sulfur [No. 152] by PET-OMat-S (machine-learned potential) => single-crystal elastic constant C44 0.81 GPa, Poisson's ratio (Voigt–Reuss–Hill average) 0.222 [observed: S (amorphous, glassy): Poisson's ratio = 0.379 (273 K)]
SnGa2Co6Mn3 [No. 164] by PBE (remark: doubtful: the average over energy may be far from the value at the Fermi level itself, and can even change the other way) => spin polarization near the Fermi level 11.40 %
SnPb2S2Se [No. 107] by PBEsol => ΔHf -0.5 eV per atom
Mn2Na2Ge2O7 [No. 162] by PBE+U => V/N 13 A^3/atom